Simulation summary

Task: estimate the DFT-PBEsol result for trigonal AlSrGeH (P3m1, #156) (biaxially strained by +2% in the (10-10) plane, cell otherwise fixed).
Answer: calculated bandgap energy 0.45 eV